First-principles data

a fit to the RPA's screening (on r²SCAN's bands) predicts that ZnBe3Te4 (zinc beryllium telluride) (P3m1) has a range-separation parameter μ of 1.20 Å⁻¹.
r²SCAN+rVV10 gives Na2BiSbSe4 (P2/m) a rigidity modulus of 26 GPa and a modulus of elasticity of 64 GPa.
DFT-r2SCAN gives Ti3Ni4Si4 (titanium nickel silicide) (Immm) a formation enthalpy of -0.8 eV per atom.
DFT-r2SCAN predicts that the (100) surface of CrB-type ZrAl (Cmcm) has a WF of 3.2 eV.
DFT-r2SCAN predicts that the (1 1 2) surface of Ho2AlGe2 (holmium aluminum germanide) (Immm) has a WF of 3.8 eV.
HSEsol predicts that Zn23Be8PtTe32 (zinc beryllium platinum telluride) (P-42m) has a formation enthalpy of -0.5 eV per atom.
DFT-r2SCAN gives Ge2(CN2)N2 (Pbca) a formation enthalpy of 0.0 eV per atom.
DFT-r2SCAN gives the (0 0 1) Ta20W4AsS3 surface (P4mm) an E_surf of 0.1 J/m^2.
DFT-r2SCAN gives GdO (P3m1) a bulk elastic modulus of 96 GPa.
r²SCAN+rVV10 predicts that CsScTe4 (P4/nbm) has a density of 5.47 g/cm^3, a signed distance to the hull of all other phases (positive above) of 27 meV/atom and an E_coh per atom of 3.47 eV per atom.
DFT-r2SCAN predicts that Ba20Bi3Sc8O28 (barium bismuth scandium oxide) (Pmmm) has a rigidity modulus of 36 GPa and a modulus of elasticity of 93 GPa.
r²SCAN+rVV10 predicts that H-LaBO3 has a theoretical bandgap of 4.8 eV.
DFT-HSE06 predicts that Rb6Sn2O3Br4 (P-3m1) has a theoretical minimum vertical gap between the valence and conduction bands of 3.43 eV and a theoretical band gap including spin-orbit coupling of 3.39 eV.
r²SCAN+rVV10 predicts that the (0 0 1) ZnMoTeO6 surface (P21212) has an E_surf of 0.3 J/m^2.
r²SCAN+rVV10 predicts that Co2RuO6 (cobalt ruthenium oxide) (R-3) has a density of 5.68 g/cm^3, a signed distance to the hull of all other phases (positive above) of 153 meV/atom and an E_coh per atom of 4.81 eV per atom.
r²SCAN+rVV10 predicts that the (01-12) surface of In2(CN2)3 (R-3c) has an ionisation energy of 6.6 eV.
phonons at Γ and the response to a field (r²SCAN+D4) gives AlGeTe (R-3m) (temperature: 300, carriers: holes, doping: 19) a static dielectric constant used in AMSET of 10.0 and a polar phonon effective energy ħω_eff of 35 meV.
r²SCAN+rVV10 predicts that the (2 1 0) surface of Ba7Ti8O24 (barium titanium oxide) (Pm-3m) has an E_surf of 1.3 J/m^2.
r²SCAN+rVV10 predicts that In3W2O4 (indium tungsten oxide) (P21/m) has a net magnetic moment μ of 0.0 μ_B/atom.
DFT-r2SCAN predicts that TbCu4Ag (F-43m) has a mean atomic volume of 15 Å³ per atom.
DFT-HSE06 gives Zn10Pd3O16 (zinc palladium oxide) (Pmmm) a theoretical bandgap of 3.0 eV.
DFT-r2SCAN predicts that BaAg2As2 (I4/mmm) has a formation enthalpy of -0.6 eV per atom.
HSE06+D3 predicts that Y2Cd2(OH)6Cl3F (P21/m) has a net magnetic moment μ of 0.0 μ_B/atom.
DFT-r2SCAN gives ZnBeSe2 (Pmn21) a density of 4.85 g/cm^3.